First-principles data

Within DFT-HSE06, FeCoSi4 (space group I422) is found to have a Debye temperature from elastic wave velocities of 704.5 K.

Within DFT-PBEsol, tetragonal NaBeP (space group P4/nmm) is found to have a Debye temperature from elastic wave velocities of 543.5 K.

Within optB88-vdW, Ba2HFBr2 (space group P-4m2) is found to have a Debye temperature from elastic wave velocities of 222.3 K.

wurtzite GaAs (space group P6$_{3}$mc) was studied in DFT-PBEsol, where its Debye temperature from elastic wave velocities equals 331.7 K. Experiment gives GaAs (zincblende, F-43m) a Debye temperature of 340 K.

orthorhombic HfZr$_{2}$Pt$_{3}$In$_{3}$ (space group Amm2) was studied in DFT-PBEsol, where its Debye temperature from elastic wave velocities equals 273.7 K.

orthorhombic Ta$_{3}$Ir$_{5}$ (space group Amm2) was studied in DFT-PBEsol, where its Debye temperature from elastic wave velocities equals 364.5 K.

Within DFT-PBEsol, Ga3BN2P2 (space group P-4m2) is found to have a Debye temperature from elastic wave velocities of 607.5 K.

tetragonal Ba$_{2}$MgS$_{2}$Br$_{2}$ (space group I4/mmm) was studied in DFT-PBEsol, where its Debye temperature from elastic wave velocities equals 226.8 K.

Within SevenNet-0 (machine-learned potential), NiAsSe (space group Pmn21) is found to have a Debye temperature from elastic wave velocities of 223.2 K.

Within HSE12s, tetragonal ZrIr$_{2}$Ni (space group P4/mmm) is found to have a Debye temperature from elastic wave velocities of 408.0 K.

orthorhombic GeSi$_{9}$C$_{2}$ (space group Pmm2) was studied in DFT-HSE06, where its Debye temperature from elastic wave velocities equals 690.7 K.

tetragonal TiCd$_{2}$Sn (space group P4/mmm) was studied in DFT-PBEsol, where its Debye temperature from elastic wave velocities equals 273.9 K.

tetragonal MgAg$_{2}$SiTe$_{4}$ (space group I$\bar{4}$2m) was studied in DFT-PBEsol, where its Debye temperature from elastic wave velocities equals 173.8 K.

Within DFT-HSE06, orthorhombic V$_{5}$Ni (space group Cmmm) is found to have a Debye temperature from elastic wave velocities of 436.0 K.

rhombohedral Sc$_{2}$InAlN$_{4}$ (space group R3m) was studied in DFT-PBEsol, where its Debye temperature from elastic wave velocities equals 738.0 K.

rhombohedral NaLuTe$_{2}$ (space group R$\bar{3}$m) was studied in DFT-PBEsol, where its Debye temperature from elastic wave velocities equals 192.9 K.

Within PET-OMAD-S (machine-learned potential), NbW3 (space group P4/mmm) is found to have a Debye temperature from elastic wave velocities of 320.9 K.

YPt2Cu (space group P4/mmm) was studied in DFT-PBEsol, where its Debye temperature from elastic wave velocities equals 289.7 K.

NaLiZnSe2 (space group P3m1, no. 156) was studied in DFT-PBEsol, where its Debye temperature from elastic wave velocities equals 267.9 K.

Within DFT-PBEsol, hexagonal AgTlTe (space group P$\bar{6}$m2) is found to have a Debye temperature from elastic wave velocities of 129.0 K.

M'-type LuTaO$_{4}$ was studied in PET-OMAD-S (machine-learned potential), where its Debye temperature from elastic wave velocities equals 346.6 K.

Within HSEsol, hexagonal YAuGa (space group P6$_{3}$/mmc) is found to have a Debye temperature from elastic wave velocities of 300.9 K.

Within DFT-PBEsol, orthorhombic Ti$_{5}$Pt (space group Cmmm) is found to have a Debye temperature from elastic wave velocities of 304.7 K.

Within DFT-PBEsol, rhombohedral Ba$_{2}$PI (space group R$\bar{3}$m) is found to have a Debye temperature from elastic wave velocities of 177.8 K.

triclinic Ca$_{2}$MgAl$_{2}$Se$_{6}$ (space group P1) was studied in PET-OMat-S (machine-learned potential), where its Debye temperature from elastic wave velocities equals 197.8 K.

Within PET-OMat-S (machine-learned potential), orthorhombic RhAl$_{3}$ (space group Cmcm) is found to have a Debye temperature from elastic wave velocities of 448.1 K.

Within DFT-PBEsol, tetragonal MgZn$_{2}$S$_{2}$Se (space group I$\bar{4}$m2) is found to have a Debye temperature from elastic wave velocities of 309.9 K.

Within DFT-PBEsol, orthorhombic Ba$_{2}$CuIrGe$_{6}$ (space group Amm2) is found to have a Debye temperature from elastic wave velocities of 283.2 K.

tetragonal LiSbAs$_{2}$ (space group I$\bar{4}$2d) was studied in DFT-PBEsol, where its Debye temperature from elastic wave velocities equals 169.0 K.

Within DFT-PBEsol, cubic NbNiGe (space group F$\bar{4}$3m) is found to have a Debye temperature from elastic wave velocities of 401.7 K.

Within DFT-r2SCAN, cubic YMg$_{3}$Pt$_{4}$Sb$_{4}$ (space group P$\bar{4}$3m) is found to have a Debye temperature from elastic wave velocities of 252.5 K.

CaSnSi2O7 (space group C2) was studied in DFT-PBEsol, where its Debye temperature from elastic wave velocities equals 563.6 K.